[DFT-r2SCAN] amorphous form of InGaZnO4, O atom (bonded to 2 Ga and 1 Zn; 2.95 Å from the defect) at an O vacancy (charge +2; the missing O was bonded to 2 Ga and 1 Zn; nearest metals Ga at 2.3 Å, Zn at 2.6 Å, Ga at 3.0 Å, Ga at 3.4 Å and Zn at 3.4 Å) (remark: such values missed their lab check; a learned potential made the glass): quadrupole coupling C_Q of ¹⁷O = 5.75 MHz, field-gradient asymmetry η = 0.56